Calculated properties

Si5C3 (Cm) | r²SCAN | volume 12 Å³ per atom
wurtzite BP, +1.5% uniaxial strain along [11-20] | GGA-PBE | energy relative to the unstrained cell 3.085 meV/atom | uniaxial stress, positive in tension 5.671 GPa
scheelite-type HfSiO4 (I41/a) | GGA-PBE | calculated smallest direct gap 5.062 eV
In1 N3 Sc2 (No. 164) | PET-MAD-S 1.6 (machine-learned potential) | energy of formation -1.5 eV per atom
Ru2Si (P-62m), at 5 GPa | GGA-PBEsol | lattice constant a 6.000 Å | lattice constant c 3.755 Å | density 9.796 g/cm³ | mean distance to the nearest neighbour 2.343 Å | mean distance from the Ru site to its first shell of neighbours 2.613 Å [experiment: Ru2Si (orthorhombic, Pnma) at ambient pressure: density 9.75 g/cm³]
Mg1 Te4 Zn3 (No. 6) | GGA-PBEsol | hole mass (harmonic mean over directions) 0.258 m_e
As1 In2 N1 (No. 115) | PET-OMAD-S (machine-learned potential) | energy of formation 0.1 eV per atom
Al2 In1 N4 Y1 (No. 47), at 7.5 GPa | GGA-PBEsol | longest distance from Al to its first shell of neighbours 2.236 Å | change in volume -3.435 %
Ba1 O6 Pb1 Ti2 (No. 107) | GGA-PBE | calculated smallest direct gap 2.167 eV
Ge2 O6 Ti1 Zr1 (No. 25) | GGA-PBEsol | volume 13 Å³ per atom
B1 Re3 (No. 63) | GGA-PBE | longest distance from Re to its first shell of neighbours 2.250 Å
Li6 S8 Sn1 W1 (No. 111) | PET-MAD-S 1.6 (machine-learned potential) | energy of formation -1.0 eV per atom